Calculated properties

formula  symmetry  system  theory  result
SnGe2Si3N8  No. 6  -  DFT (PBE)  lattice constant a 7.926 Å; lattice constant b 3.068 Å; lattice constant c 8.069 Å; density 4.468 g/cm³; mean distance to the nearest neighbour 1.787 Å; β of the conventional cell 119.3 °
VSe2  -  sheet  DFT (PBEsol)  largest spin moment on one atom 0.867 μB